Task: estimate the vdW-DF-cx result for the (001) surface of Mg3WN3 (Cmcm) (8.9 Å film) (remark: doubtful: it includes the strain energy of another functional's geometry).
Answer: specific surface energy 1.33 J/m²

Task: estimate the r2SCAN meta-GGA result for the (101) surface of SrNi2Ge2 (I4/mmm) (15.3 Å film).
Answer: specific surface energy 1.05 J/m²